crystal & symmetry & method & remark & electron effective mass [m_0] \\
\hline
AlAuS2 & P3m1, #156 & DFT (PBEsol) & - & 0.31 \\
CsSiS3 & P-1, #2 & HISS+SOC & - & 0.87 \\
ordered Cs1.5Rb1.5Au2I & C2/m, #12 & DFT (PBEsol) & - & 0.50 \\
B4Se4Cl3F & Amm2, #38 & MGGAC & - & 0.75 \\
Al2Na2OSe3 & C2, #5 & HSE06 hybrid DFT & - & 0.26 \\
InGaV2O8 & C2/m & DFT (PBEsol) & - & 2.79 \\
LiYS2 & P2/m, #10 & WC & - & 0.68 \\
Cs2BaSrF6 & Fm-3m & WC & - & 0.47 \\
Au2TlRbI4 & I222, #23 & DFT (PBEsol) & doubtful & 0.78 \\
Al4BAs5 & R3m, #160 & r2SCAN meta-GGA & - & 0.12 \\
K2Tl2SeS3 & Fmm2 & r2SCAN meta-GGA & doubtful & 0.32 \\
TlKSeS & Ima2, #46 & r2SCAN meta-GGA & doubtful & 0.42 \\
SrBa2B2O6 & R-3m, #166 & TASK & - & 0.63 \\
AuMgO2 & C2/m, #12 & DFT (PBEsol) & - & 0.25 \\
Na2Cu2SSe & Amm2 & TASK & - & 0.39 \\
Al2Cd2Se3Te2 & P-3m1, #164 & vdW-DF3-opt2 & - & 0.31 \\